First-principles data

We ran DFT (LDA) on a freestanding sheet of MoReSe₄ (in-plane εxx = εyy = +0.5%) and found that its electronic density of states near the Fermi level (within about 0.2 eV) is 0.425 states/eV per atom, its strain energy is 0.432 meV/atom and its mean normal membrane stress (tension positive) is 0.612 N/m.
We ran LAK on hexagonal LaGaPb [P6₃/mmc] and found that its electronic density of states near the Fermi level (within about 0.2 eV) is 0.266 states/eV per atom.